DFT results

* TiPd3Pt4 (space group I4/mmm): a calculation of the electrons' pair interaction (RPA screening on LDA's bands) screened Coulomb interaction parameter μ 0.59